First-principles data

Crystal	Case	Method	Remark	Minimum energy thermochemically required for the reaction at 0 K [eV]
gas-phase dissociative electron attachment e⁻ + Mg(OH)(acac) → Mg(OH) + acac⁻	acac: acetylacetonato	B2GP-PLYP-D3(BJ)//ωB97X-D3(BJ)	not checked against measurements	2.44